Within DFT (r2SCAN), Si substituting for Ga (site 3 of 7) in Ga7P2As4Sb (space group R3m) (1 in 21) (remark: doubtful) is found to have a substitution energy of 1.35 eV.
Within hybrid DFT (HSE06), Si₂SeS (space group P1) (remark: doubtful: it includes the strain energy of another functional's geometry) is found to have a ΔH_mix relative to SiSe (Cmc21) and SiS (Cmc21) of 0.358 meV/atom.
Within DFT (r2SCAN), MgCd4O5 (space group I-4) is found to have a lattice parameter a of 7.853 Å and a lattice parameter c of 4.999 Å.
Within hybrid DFT (HSE06), Se substituting for O (6-fold site) in Cs2CaCd2O4 (space group C2/m) (1 in 12) is found to have a lattice parameter a of 14.62 Å, a unit-cell edge length b of 3.845 Å, a lattice parameter c of 9.840 Å, a mean distance between the dopant and the closest atom of 2.498 Å and a volumetric strain based on volume per atom of 8.605 %.
The neutral Sc self-interstitial in Sc₃Y₃MgSe₈ (space group R3̄m) (pure-element reservoirs, 30-atom supercell) was studied in DFT (r2SCAN), where its E_form equals 0.04 eV.
AuLa₂ (001) (space group Pnma) (4.7 Å thick film) was studied in SG4, where its DOS within ~0.2 eV of E_F equals 1.816 states/eV per atom.
Within HSE06+D3(BJ), InGeTe3 (space group P-31m) is found to have a calculated direct band gap of 1.331 eV.
Within rMS-RPBEl, Zr₄GeC₂S (112̄0) (space group P6̄m2) (8.4 Å thick film) (remark: doubtful: it includes the strain energy of another functional's geometry) is found to have a specific surface energy of 2.01 J/m2.
O substituting for F (site 1 of 2) in MgMoF6 (space group C2/m) (1 in 24) was studied in HSE06+D3(BJ) (remark: doubtful: it includes the strain energy of another functional's geometry), where its substitution energy equals 0.73 eV.
IrPS₃Se (space group C2/m) was studied in r2SCAN+D3(BJ), where its cell volume per atom equals 20.7 Å^3/atom.
TaNb2W2Si10 (space group Fmmm) was studied in PET-OMat-S (machine-learned potential), where its formation enthalpy equals -0.38 eV per atom.
PdRbF₆ (112̄0) (space group R3̄m) (3.9 Å thick film) was studied in DFT-PBEsol, where its calculated energy band gap equals 0.00 eV.
Within hybrid DFT (HSE06), a neutral O vacancy (6-fold site) in NbLaBa₂O₆ (space group I4/m) (calculated in a cell of 40 atoms) (remark: doubtful) is found to have a net spin magnetic moment per cell of 2 Bohr magnetons.
Within HSE12, Bi₂Mn₂Ba (100) (space group I4/mmm) (6.8 Å thick film) (remark: not the ground state; doubtful: it includes the strain energy of another functional's geometry) is found to have a specific surface energy of 1.08 J/m2.
Within DFT-PBEsol, Pb3SnSe4 (space group P-1) is found to have a calculated ε(lowest unoccupied) − ε(highest occupied) of 0.100 eV.
Mo₂FeKO₈ (101̄0) (space group P3̄m1) (4.9 Å thick film) was studied in LDA+U, where its magnetization M equals 0.42 μB per atom.
In substituting for Al (next to 6 Al, 3 Co, 2 Ni and 3 Rh) in RhCoNiAl3 (space group P3m1) (11.1% In) was studied in MS-B86bl, where its DOS within ~0.4 eV of E_F equals 0.330 states/eV per atom, its spin polarization P close to the Fermi level equals 26.43 %, its net spin magnetic moment per cell equals 4.301 Bohr magnetons and its largest single-site spin moment (m_max) equals 1.089 Bohr magnetons.
GaSrP (110) (space group Pnma) (7.7 Å thick film) was studied in DFT (r2SCAN), where its IP equals 3.07 eV.
PdPtTeSe₃ (010) (space group Pc) (6.0 Å thick film) was studied in DFT-PBEsol, where its DOS within ~0.2 eV of E_F equals 0.415 states/eV per atom.
Within DFT (r2SCAN), MoGeO₄ (110) (space group I4₁md) (6.8 Å thick film) is found to have a magnetization M of 0.00 μB per atom.
SrKSb (112̄0) (space group P6₃/mmc) (11.5 Å thick film) was studied in HISS, where its calculated direct band gap equals 0.782 eV.
Within HSE06+D3, a two-dimensional crystal of ReTe₂ (rhenium ditelluride) (space group P1̄) (1 monolayer) is found to have an electron effective mass of 1.21 m_e.
Within HISS, W substituting for Nb in Nb4O5 (space group P42/nmc) (1 in 16) is found to have a DOS within ~0.4 eV of E_F of 0.117 states/eV per atom.
Within AM05, NiPdY₄ (001) (space group C2/c) (5.1 Å thick film) is found to have a DOS within ~0.2 eV of E_F of 1.052 states/eV per atom.